## Cl* on clean Al(111), coverage 0.91 per nm²
r2SCAN+rVV10 results
shortest Cl_ads–Al_surf bond distance: 2.19 Å